{"compound": "the aqueous oxidation of the Ga-As bond of Ga(OH)2(H2O)-AsH2 (a cluster model of GaAs) by H2O2", "system": "2 further explicit waters, etchant at 1 mol/L, multistep oxidation", "method": "r2SCAN-D4/SMD//B3LYP-D4", "remark": "this method missed its lab check; B3LYP-D4 and ωB97M-V disagree, so the saddle may be misplaced; the metal has fewer neighbors than in many solids, so may react far more easily than its film; the metal may hold too few waters; ωB97M-V's barriers on metals are below measured ones", "Gibbs free energy barrier at 25 °C (largest rise from the reactants or any preceding minimum) [kJ/mol]": 60.2, "log10 of the Eyring rate constant per bond (s⁻¹) at 25 °C and 1 M etchant": 2.2}
{"compound": "gaseous Ga(NH2)", "system": "name: amidogallium", "method": "PBE0-D3(BJ)//ωB97X-D3(BJ)", "vertical ionization potential [eV]": 9.03}